Simulation summary

We ran DFT (r2SCAN) on the (111) face of cubic U4Tc7Si6 in Im-3m (Tc-terminated, with 3 Si beneath) and found that its work function is 4.0 eV.